With r2SCAN + SOC, we obtain for Ti2VNi9 [#123] an anisotropy constant K of -0.015 MJ/m³ and a magnetic anisotropy energy (MAE) of -0.013 meV per magnetic atom.
With r2SCAN, we obtain for the Mössbauer signal from 189Os nuclei in Sc4OsCd3 [#123] an osmium nuclear quadrupole coupling e²Qq of 9.71 mm/s, a principal EFG component Vzz at the Os site of 13.6 ×10²¹ V/m² and an EFG asymmetry parameter η at the Os site of 0.00.
Calculations on C20H22F6S2Sb [#2] with r2SCAN+rVV10 yield an energy above hull (E_hull) of 110 meV atom⁻¹, an E_coh of 4.72 eV atom⁻¹, a crystallographic density Dx of 1.91 g cm⁻³ and a heat of formation with spin-orbit effects included of -0.404 eV atom⁻¹.
With r2SCAN+rVV10 with HSE06 band edges, we obtain for the GeSb2Te4 (0001) (R-3m)/BiOF (001) (P4/nmm) heterointerface (remark: this method missed its lab check) a conduction band discontinuity ΔEc (positive if higher in GeSb2Te4) of -1.23 eV.
Calculations on AgPd(SO4)2 [#12] (temperature: 300 K) with r2SCAN yield a lattice contribution to the thermal conductivity along a within one grain of size 100 nm of 1.1 W/m·K and a lattice thermal conductivity along the b axis within a single 100 nm grain of 2.7 W/m·K.
Calculations on holes in WMo3Se4S4 [#156] with r2SCAN + SOC (remark: The undoped crystal's own electrons and holes change the coefficient by 10 μV/K or more up to 10¹⁸ per cm³ at 600 K and up to 10¹⁹ at 900 K, and the second set's often at heavier doping and lower temperature too. Those values hang on the gap, and on giving electrons and holes the same relaxation time. r2SCAN usually makes a gap too narrow. HSE06 gives these bands a gap of 0.90 eV) yield a peak thermoelectric power factor per relaxation time at room temperature for a thermopower magnitude of 100 μV/K or more of 4.6 ×10¹⁰ W/(m K² s).
Calculations on n-type conduction in C8H10CdK2N2 [#15] with r2SCAN + SOC yield a peak thermoelectric power factor per relaxation time at room temperature of 7.8 ×10¹⁰ W/(m K² s), a peak thermoelectric power factor per relaxation time at 600 K of 9.7 ×10¹⁰ W/(m K² s) and a peak thermoelectric power factor per relaxation time at 900 K of 12 ×10¹⁰ W/(m K² s).
With r2SCAN + SOC, we obtain for Ta3Fe8Ga [#156] an anisotropy constant K of 1.62 MJ/m³, a magnetic anisotropy energy (MAE) of 0.20 meV per magnetic atom, an anisotropy field Ba of 3.5 T, a hardness parameter κ of 1.23 and an upper bound on (BH)_max of 269 kJ/m³.
With r2SCAN, we obtain for the Mössbauer signal from 193Ir nuclei in Sr2NiIr2 [#71] a ΔEQ(Ir) of -1.59 mm/s, a principal EFG component Vzz at the Ir site of -10.1 ×10²¹ V/m² and an EFG asymmetry parameter η at the Ir site of 0.32.
Calculations on Cu8Au2Ge [C2/m] with r2SCAN yield a principal EFG component Vzz at the Au site of 13.4 ×10²¹ V/m², an EFG asymmetry parameter η at the Au site of 0.16, an Au quadrupolar coupling constant CQ (absolute value) of 177 MHz and a highest ν_NQR(Au) of 88.8 MHz.
With r2SCAN, we obtain for YPt3Al9 [#155] a principal EFG component Vzz at the Pt site of 4.24 ×10²¹ V/m² and an EFG asymmetry parameter η at the Pt site of 0.09.
With r2SCAN+rVV10, we obtain for SrAu2S2 [#141] an Au quadrupolar coupling constant CQ (absolute value) of 640 MHz and a highest ν_NQR(Au) of 326 MHz.
With r2SCAN, we obtain for the Mössbauer signal from 197Au nuclei in Sc2Ni2Au [#127] a ΔEQ(Au) of 3.58 mm/s, a principal EFG component Vzz at the Au site of 33.7 ×10²¹ V/m² and an EFG asymmetry parameter η at the Au site of 0.00.
With r2SCAN+rVV10 with HSE06 band edges, we obtain for Ba vacancy in hexagonal antiperovskite Ba3SbN [P63/mmc] (in the growth that favours it most) a defect formation energy ΔHD,q (q = +2, EF = EV) of 1.29 eV.
With r2SCAN + SOC, we obtain for FePd3Pt4 [#12] an anisotropy constant K of 2.47 MJ/m³, a magnetic anisotropy energy (MAE) of 1.8 meV per magnetic atom, an anisotropy field Ba of 11 T, a hardness parameter κ of 3.01 and an upper bound on (BH)_max of 68 kJ/m³.
With r2SCAN + SOC, we obtain for FeGa2Al6 [#189] an anisotropy constant K of 0.030 MJ/m³ and a magnetic anisotropy energy (MAE) of 0.026 meV per magnetic atom.